Compound  Space group  System  Method  Compression modulus [GPa]  lab value
α-MgH2  P42/mnm  +1% uniaxial strain along [110]  DFT-PBEsol  50  unstrained MgH2 (TiO2 type, P42/mnm): bulk modulus = 45 GPa
ZrWN  P3m1  -  MACE-MPA-0 (machine-learned potential)  197  -